First-principles data

Crystal & Symmetry & Case & Theory & Result \\
\hline
LiPd$_{2}$ & Fd$\bar{3}$m & - & PBEsol+DMFT & largest long-lived d-shell local moment in the paramagnetic state 0.048 μB; instantaneous d-shell moment (maximum over sites) 0.662 μB; quasi-particle mass in units of the bare band mass 1.094 \\
Nd$_{2}$MnReGa$_{2}$ & P$\bar{4}$m2 & - & PBEsol+DMFT & largest long-lived d-shell local moment in the paramagnetic state 3.129 μB; instantaneous d-shell moment (maximum over sites) 3.375 μB \\
FeCoSi & P3m1 & +1% biaxial strain in the (11-20) plane & PBEsol+DMFT & largest long-lived d-shell local moment in the paramagnetic state 2.353 μB; instantaneous d-shell moment (maximum over sites) 2.600 μB \\
Sn$_{2}$CoN$_{2}$ & I4/mmm & - & PBEsol+DMFT & largest long-lived d-shell local moment in the paramagnetic state 1.252 μB; instantaneous d-shell moment (maximum over sites) 1.725 μB; quasi-particle mass in units of the bare band mass 2.661 \\
CoSc$_{2}$O & R$\bar{3}$m & -1% uniaxial deformation along [0001] & PBEsol+DMFT & largest long-lived d-shell local moment in the paramagnetic state 0.266 μB; instantaneous d-shell moment (maximum over sites) 1.427 μB; quasi-particle mass in units of the bare band mass 1.292 \\
FeGe$_{2}$F$_{6}$ & P$\bar{1}$ & under biaxial strain of -1% in the (001) plane & PBEsol+DMFT & largest long-lived d-shell local moment in the paramagnetic state 3.914 μB; instantaneous d-shell moment (maximum over sites) 3.925 μB \\
SrPdPt$_{2}$O$_{6}$ & Cmmm & - & PBEsol+DMFT & largest long-lived d-shell local moment in the paramagnetic state 0.007 μB; instantaneous d-shell moment (maximum over sites) 0.848 μB \\
NbTiPt$_{6}$ & P4/mmm & in the NbCrPt$_{6}$ lattice & PBEsol+DMFT & largest long-lived d-shell local moment in the paramagnetic state 0.277 μB; instantaneous d-shell moment (maximum over sites) 1.716 μB; quasi-particle mass in units of the bare band mass 1.156 \\
Mn$_{2}$B$_{2}$Si & Cmmm & - & PBEsol+DMFT & largest long-lived d-shell local moment in the paramagnetic state 0.367 μB; instantaneous d-shell moment (maximum over sites) 1.846 μB; quasi-particle mass in units of the bare band mass 1.490 \\
ZrNbC$_{2}$ & P$\bar{3}$m1 & - & PBEsol+DMFT & largest long-lived d-shell local moment in the paramagnetic state 0.077 μB; instantaneous d-shell moment (maximum over sites) 1.658 μB; quasi-particle mass in units of the bare band mass 1.040 \\
Ta7Ni & I4/mmm & at 4.5 GPa & PBEsol+DMFT & largest long-lived d-shell local moment in the paramagnetic state 0.064 μB; instantaneous d-shell moment (maximum over sites) 1.082 μB; quasi-particle mass in units of the bare band mass 1.024 \\
La$_{3}$Ru$_{2}$Ge$_{3}$ & C2/m & - & PBEsol+DMFT & largest long-lived d-shell local moment in the paramagnetic state 0.064 μB; instantaneous d-shell moment (maximum over sites) 1.474 μB; quasi-particle mass in units of the bare band mass 1.056 \\